C on S's site next to a vacancy of S in 2H-MoS2 (P63/mmc) (2H polytype, at the measured lattice, charge 0, C3v symmetry, local vibrational mode: the highest of 2, 2-fold degenerate) was studied in HSE06, where its harmonic frequency equals 749 cm^-1.
The band of the symmetric C-H stretch of CH3 bonded to C (mixed with the antisymmetric C-H stretch of CH3 bonded to O; 2 modes per cell) at the reacting site after the step Si-H* + Hf(MeCp)2Me(OMe) → Si-Hf(MeCp)2(OMe)* + CH4 on H-saturated Si(100)-2×1 (two H per dimer, one on each Si) (computational cell 1.2 nm² in area) was studied in rev-vdW-DF2 (remark: the product may have lower forms), where its average bond length for the stretching mode equals 1.103 Å.
Within r2SCAN, a substitutional Ir impurity at the Ga site in α-GaN (most stable geometry for each charge state) (remark: not checked against measurements) is found to have an algebraically smallest eigenvalue of P_ij, the elastic dipole tensor, in the 0 charge state (positive if the crystal expands) of 1.9 eV, an intermediate eigenvalue of the elastic dipole tensor in charge state 0 (positive for lattice expansion) of 6.5 eV and a maximum eigenvalue of the elastic dipole tensor P_ij for q = 0 (positive = expansive) of 9.8 eV.
CF2 adsorbed on bare α-Al2O3(1-102) (coverage 0.82 per nm², reacted: split into CF (on Al and O) and F (on Al), 1 C-F bond opened) was studied in rev-vdW-DF2//r2SCAN+rVV10 (remark: not checked against measurements; other products may be lower), where its reactive adsorption energy from the gas (negative if exothermic) equals -3.58 eV.
Within HSE06, a substitutional Sr impurity at the Hf site in ordered Hf0.5Zr0.5O2 (Pc, no. 7) (polar orthorhombic phase, Hf and Zr in alternate (001) planes, charge -1, spin 1/2, about C1 symmetry, nucleus: Sr with 8 O at 2.32 to 3.06 Å, part of the defect, 2.34 Å from the atom with the most spin) (remark: this charge is never the stable one) is found to have a f-projected spin magnetization within the atom's PAW sphere of 0.003 electrons.
SiO2 (P41212, no. 92) (α-cristobalite type, uniaxial-stress tension in the [110] direction, remaining stresses relaxed) was studied in PBEsol, where its Cauchy stress at 1% tensile strain equals 0.50 GPa, its Cauchy stress at 2.5% tensile strain equals 1.33 GPa and its Cauchy stress at 5% tensile strain equals 2.72 GPa.
a subsurface N interstitial at the Rh(211) stepped surface (least tightly bound of 4 adsorbed N per cell (5.6 per nm²), incorporated at its most favorable site 2.15 to 4.3 Å into the slab, with the others kept on the surface) was studied in RPBE on rescaled rev-vdW-DF2 geometries (remark: the same calculation in rev-vdW-DF2 missed its lab check on pure metals; reference state: metastable, as a structure with two adatoms bonded lies lower), where its relative energy (on-surface nitrogen taken as zero) equals 1.57 eV.
Iron replacing silicon at the carbon core of the Lomer edge dislocation in SiC (F-43m, no. 216) (Burgers vector 1/2⟨110⟩, line along ⟨110⟩, glide plane (001), core structure: 5/7 ring, one defect per 12.3 Å of line) was studied in r2SCAN (remark: this method missed its lab check in Si; the crystal between the cell's cores is strongly sheared), where its defect–dislocation binding energy at E_F = E_V + 0.34 eV, positive for attraction equals 1.08 eV and its defect–dislocation binding energy at E_F = E_V + 1.66 eV, positive for attraction equals 1.41 eV.